Calculations on the (010) surface of Ni12In6TaTe12 in P21/m with the study of adsorption in HSE06 (starting from r2SCAN+rVV10's structures) yield a C adsorption energy (HSE06) of 3.74 eV.